θ-tantalum nitride(30$\bar{3}$1) surface (P$\bar{6}$m2) was studied in r2SCAN meta-GGA, where its surface energy equals 3.22 J m⁻². Zr$_{6}$PbTe(111) surface (Pm$\bar{3}$) was studied in r2SCAN+rVV10, where its surface energy equals 1.42 J m⁻². ordered Ga$_{0.5}$Al$_{1.5}$O$_{3}$(0001) surface (R$\bar{3}$) was studied in r2SCAN meta-GGA, where its surface energy equals 1.52 J m⁻². SrCu$_{2}$Sn$_{2}$Te$_{4}$(101) surface (Cm) was studied in r2SCAN+rVV10, where its surface energy equals 0.41 J m⁻². Within r2SCAN meta-GGA, C14 WBe$_{2}$(11$\bar{2}$0) surface is found to have a surface energy of 3.47 J m⁻². The (20-23) surface of NiAs-type BaO (P63/mmc) was studied in r2SCAN meta-GGA, where its surface energy equals 0.66 J m⁻². Within r2SCAN meta-GGA, the (001) surface of Tl3InSb2Te2Se4 (P2/m) is found to have a surface energy of 0.14 J m⁻². Within r2SCAN meta-GGA, Y$_{2}$Cu$_{3}$Zn$_{14}$(0001) surface (R$\bar{3}$m) is found to have a surface energy of 1.30 J m⁻². Within r2SCAN meta-GGA, CdCrTe$_{2}$(110) surface (I$\bar{4}$2d) is found to have a surface energy of 0.32 J m⁻². rock salt zirconium nitride(100) surface (Fm$\bar{3}$m) was studied in DFT (PBEsol), where its surface energy equals 1.63 J m⁻². Within r2SCAN meta-GGA, MoB$_{2}$O$_{6}$(100) surface (C2) is found to have a surface energy of 1.15 J m⁻². Ga$_{2}$OCl$_{4}$(010) surface (P$\bar{1}$) was studied in r2SCAN+rVV10, where its surface energy equals 0.08 J m⁻².